Simulation summary

vdW-DF-cx run on Ba4PtPd2 (space group I-42d, #122), substitutional Al impurity at the Pt site, on 1 of 4 sublattice sites finished: D(E) averaged from about 0.4 eV below to about 0.4 eV above EF = 0.530 states/eV per atom
DFT (PBEsol) run on CsNaTe (space group P4/nmm, #129), (100)-oriented surface, film thickness 7.9 Å finished: computed smallest valence-to-conduction band gap at the same k-point = 1.654 eV
r2SCAN meta-GGA run on Ti6NO (space group P-31c), (10-11) surface, 8.0 Å film finished: D(E) averaged from about 0.2 eV below to about 0.2 eV above EF = 0.902 states/eV per atom
r²SCAN+D4 run on Al7PAs6 (space group Cm, #8), substitutional Sb impurity at the P site, on 1 of 5 sublattice sites finished: computed largest gap near EF = 1.752 eV, computed energy gap between occupied and unoccupied states = 1.752 eV
HSE06 hybrid DFT run on LaCoGe3 (space group I4mm, #107), substitutional Ga impurity at the Ge site (5-fold site), on 1 of 15 sublattice sites finished: energy of substitution = -0.03 eV
r²SCAN+rVV10 run on Sr2Au2Al (space group Fdd2, #43), neutral O interstitial, 30-atom cell, μi = μi(pure element) (remark: doubtful: it includes the strain energy of another functional's geometry) finished: defect formation enthalpy ΔHf = -5.12 eV
PBE0 run on InCuFe2Se4 (space group I-42m, #121), substitutional Hg impurity at the In site, on 1 of 4 sublattice sites (remark: doubtful: the run may have ended in a false, metastable or unconverged electronic or spin state) finished: computed largest gap near EF = 1.519 eV, computed energy gap between occupied and unoccupied states = 0.000 eV
vdW-DF-cx run on WTe2 (space group P-6m2), sheet, 3 layers (remark: doubtful) finished: average electron effective mass = 0.53 m_0
HSE06 hybrid DFT run on TaSi3C4 (space group Amm2, #38), neutral Ta vacancy, 32-atom cell, μi = μi(pure element) (remark: doubtful: it includes the strain energy of another functional's geometry) finished: defect formation enthalpy ΔHf = 2.44 eV
HSE06 hybrid DFT run on BaGa2Ge2 (space group Cmcm, #63), (010)-oriented surface, film thickness 10.7 Å finished: D(E) averaged from about 0.2 eV below to about 0.2 eV above EF = 0.282 states/eV per atom
HISS run on Mg2LaZn2, (100) film, slab thickness of about 9 Å, surface indexed in the ordered cell finished: D(E) averaged from about 0.2 eV below to about 0.2 eV above EF = 0.594 states/eV per atom
r2SCAN meta-GGA run on ScZrBi (space group I4/mmm, #139) finished: a-axis lattice constant = 4.236 Å, unit-cell parameter c = 16.21 Å